{"compound": "trigonal Li₁₃Sn₅", "space_group": "No. 164", "method": "DFT-r2SCAN", "colour CIELAB (L*)": 64, "colour CIELAB (a*)": 5, "colour CIELAB (b*)": -7, "colour CIELAB (C*)": 8}
{"compound": "RbH2SBr", "space_group": "Pmma", "method": "r²SCAN+rVV10 shifted to the HSE06 gap", "onset of direct absorption at 1 per μm [eV]": 5.46, "theoretical onset above band gap [eV]": 0.12, "onset of direct absorption at 10 per μm [eV]": 6.27, "direct absorption at 589 nm [per μm]": 0.00, "efficiency of an ideal solar cell 0.5 μm thick by direct absorption [%]": 0.0}
{"compound": "Ti5MnRh4", "space_group": "P4/mmm", "method": "DFT-r2SCAN", "electrons per atom (filled shells, Ti 3d)": 2.8, "band centre from the Fermi level (filled shells, Ti 3d) [eV]": -2.57, "electrons per atom (filled shells, Mn 3d)": 6.0, "band centre from the Fermi level (filled shells, Mn 3d) [eV]": -1.73, "electrons per atom (filled shells, Rh 4d)": 8.3, "band centre from the Fermi level (filled shells, Rh 4d) [eV]": -3.52}
{"compound": "monoclinic PbPuBr₆", "space_group": "No. 12", "method": "r²SCAN+rVV10", "hole mass (at 2° from [101]) [m_e]": 0.48, "hole mass (at 2° from [10−1]) [m_e]": 1.2, "hole mass (along b) [m_e]": 5.7}